Simulation summary

At the HISS level, interstitial H near the interface of SiO2 on relaxed Si0.75Ge0.25(001) (8.6 Å into the Si0.75Ge0.25 from interface 1, bonded to 2 Si at charge +1, bonded to 1 Si at charge -1) (remark: one site in one model; shallow levels aren't counted; its depth differs with its charge) shows a stable charge state at the VBM of Si$_{0.75}$Ge$_{0.25}$ of 1 e and a most stable defect charge when the Fermi energy is at the bottom of the Si$_{0.75}$Ge$_{0.25}$ conduction band of -1 e.